| crystal | space group | case | method | result |
|---|---|---|---|---|
| LaZnGa | Ima2 | on the lattice of LaZnAl | DFT-PBEsol | density of states within about 0.2 eV of the Fermi energy 0.452 states/eV per atom; orientationally averaged unscreened plasma frequency 2.347 eV; direction-averaged ρλ 35.58 10⁻¹⁶ Ω m² |
| PbGaNaO4 | I-4, no. 82 | - | DFT-r2SCAN | volume 16.5 Å3/atom |
| AlInCu2SeS3 | P1, no. 1 | - | PET-OMAD-S+D3(BJ) (machine-learned potential) | ΔE_f -0.64 eV per atom |
| PtBaAs2 | P2/m, no. 10 | - | MACE-MPA-0 (machine-learned potential) | compression modulus 52 GPa |